Simulation summary

We ran GGA-PBE on orthorhombic RhNi5Cu2Al8 (Cmmm) and found that its computed band gap Eg is 0.00 eV. When a two-dimensional structure of TlBr (biaxially strained in plane by +1.6%) is calculated with DFT-LDA (remark: without LO-TO splitting), the highest optical phonon frequency at Γ is 122 cm-1. We ran PBE+D3(BJ) on rhombohedral BiSb3SeTe5 (R3m) (-0.75% axial strain in the [001] direction) and found that its c-axis length is 58.72 Å, its mass density is 6.933 g cm⁻³, its average nearest-neighbour interatomic distance is 3.007 Å, its distance from bismuth to the closest atom in its first coordination shell is 3.042 Å and its d_max from Bi to its first coordination shell is 3.245 Å. When a sheet of TaSnSe4 (+4.8% biaxial strain in its plane) is calculated with r²SCAN, the D(E) averaged from about 0.2 eV below to about 0.2 eV above EF is 0.342 states/eV per atom, the E_strained − E_unstrained is 42.53 meV per atom and the average in-plane stress σ2D (+ tensile, − compressive) is 3.079 N/m. We ran GFN1-xTB (tight binding) on a two-dimensional structure of PtZrTiS6 (biaxially strained in plane by +0.75%) and found that its computed lowest direct bandgap is 0.724 eV. When hexagonal Pd3Si2 (P-6m2) is calculated with GGA-PBEsol, the D(E) averaged from about 0.2 eV below to about 0.2 eV above EF is 0.469 states/eV per atom. We ran Stillinger-Weber (force field) on a two-dimensional structure of ordered W0.5Mo0.5S2 (biaxially strained in plane by -0.5%) and found that its E_strained − E_unstrained is 0.626 meV per atom and its average in-plane stress σ2D (+ tensile, − compressive) is -0.733 N/m. We ran GGA-PBE on orthorhombic Cs2CrS2 (Ibam) and found that its V/N is 33.6 Å3/atom. We ran PET-OMat-S (machine-learned potential) on monoclinic ordered Hf0.5Ti0.5NbSi2 (Pm) and found that its min. optical phonon freq. at Γ (imag. as negative) is 137.7 cm-1. We ran Stillinger-Weber (force field) on rhombohedral ordered Cd0.2Zn0.8S0.8Se0.2 (R3m) (+1.5% biaxial strain in (0001), no Poisson relaxation) and found that its E_strained − E_unstrained is 5.548 meV per atom and its mean in-plane normal stress in the tension-positive convention is 2.724 GPa. When Mn2BiAs (P-6m2) is calculated with r²SCAN, the magnetization M is 1.71 Bohr magnetons per atom. We ran PET-OMat-S (machine-learned potential) on Ir3MnN (Pm-3m) (remark: not the ground state) and found that its polycrystalline P-wave velocity is 4.540 km s⁻¹, its polycrystalline shear wave velocity is 2.186 km s⁻¹ and its Debye temperature from elastic wave velocities is 306.2 K.